DFT results

Task: estimate the r²SCAN result for hexagonal Ti5P3 (P63/mcm).
Answer: calculated density 4.77 g cm⁻³, energy relative to competing phases 33 meV atom⁻¹, crystal binding energy relative to isolated atoms 5.40 eV per atom and density of states at the Fermi level 0.87 per eV per atom
In the lab, Ti5P3 (P63/mcm) shows a density of 4.82 g/cm³ (X-ray).

Q: What does r2SCAN+U give for Bi3FeO7 (P21)?
A: The calculated density is 8.61 g cm⁻³ and the energy relative to competing phases is 63 meV atom⁻¹.